- hexagonal TaB2(10-12) on top of cubic ScN(100): r²SCAN+rVV10 minimum distance across the interface d_min 2.05 Å, interfacial dipole shift 0.685 eV
- Pm-3m RuAl(100) on Pm-3m MgAg(100): r²SCAN+rVV10 interfacial work of separation 3.39 J m-2, minimum distance across the interface d_min 2.61 Å, contact potential V_c 1.00 eV
- rhombohedral thallium indium sulfide TlInS2 (R-3m, rhombohedral): HSE06 with spin-orbit coupling where it matters, averaged at 300 K, over all directions HSE06 mean hole effective mass m_h* 0.36 m_0
- fcc Au(100)/monoclinic BiSe2(100) interface: r²SCAN+rVV10 with HSE06 band edges (remark: this method failed a lab check: a barrier's change between two metals on one substrate) E_F − E_v at the interface 0.620 eV
- amorphous Hf0.5Si0.5O1.45N0.36/GaN interface: r2SCAN meta-GGA (remark: a learned potential made the glass) density of the dielectric 5.66 g/cm3, optical permittivity of the dielectric 3.46
- P42/mnm TaO2(100) on Pnma TiSi(210): r²SCAN+rVV10 interfacial work of separation 1.25 J m-2, minimum distance across the interface d_min 1.78 Å, contact potential V_c 0.317 eV
- rhombohedral RbSmO2(0001) on top of orthorhombic GeS(100): r²SCAN+rVV10 interfacial work of separation 0.265 J m-2, minimum distance across the interface d_min 3.58 Å, interfacial dipole shift -2.08 eV
- hexagonal sodium beryllium antimonide NaBeSb (P63/mmc, hexagonal), partner: Mg(0001), face: (1 1 0): r²SCAN+rVV10 DFT (r2SCAN+rVV10) work of adhesion to the magnesium (0001) surface 0.95 J m-2
- film of monoclinic ZrS3(001) on hexagonal CuAlO2(11-20): r²SCAN+rVV10 with HSE06 band edges valence band offset ΔE_v (positive if lower in the substrate) -1.05 eV, conduction band offset ΔE_c (positive if lower in the substrate) -2.59 eV
- C2/m NbSb2(001) on I41/a BaMoO4(101), fit 2: r²SCAN+rVV10 with HSE06 band edges (remark: this method failed a lab check: a barrier's change between two metals on one substrate) E_c − E_F at the interface 0.619 eV, E_F − E_v at the interface 4.91 eV
- monolayer BiClTe stacked on monolayer PtS2: r²SCAN+rVV10 interlayer binding energy 12.9 meV/Å², interfacial distance 3.52 Å, dipole-induced potential step at the interface -0.108 eV
- InOBr on antimonene: r²SCAN+rVV10 interlayer binding energy 9.97 meV/Å², interfacial distance 3.64 Å, dipole-induced potential step at the interface 0.0588 eV
- I4/mcm Hf2Si(001) on F-43m AlP(110): r²SCAN+rVV10 with HSE06 band edges (remark: this method failed a lab check: a barrier's change between two metals on one substrate) E_c − E_F at the interface 0.869 eV, E_F − E_v at the interface 1.40 eV
- Mg3Se2S (Cmc21): an estimate of the branch point (r²SCAN) E_CNL − E_V 2.24 eV
- cubic AuZn(100) on top of cubic BaS(100): r²SCAN+rVV10 (remark: this method failed a lab check: work of separation) interfacial work of separation 0.926 J m-2
- hexagonal Mg(0001) on top of cubic ScAuSn(100): r²SCAN+rVV10 minimum distance across the interface d_min 2.54 Å, interfacial dipole shift -0.166 eV